First-principles data

crystal & space group & system & method & result \\
\hline
Mn3Pd7(201) surface & #12 & - & r2SCAN & surface energy 1.74 J/m2 \\
Y4Pt3Si & #6 & neutral yttrium vacancy (V_Y) & r2SCAN & change of the net moment by a vacancy 0.00 μB \\